According to GGA-PBEsol, the (110) rhodium metal surface (t$_{film}$ = 8.0 Å) has a D(E) averaged from about 0.2 eV below to about 0.2 eV above E$_F$ of 1.604 states/eV per atom.

According to BLYP, MnNa$_2$Cl$_4$ in Pbam, No. 55 has a magnetic moment per atom of 0.71 μB per atom.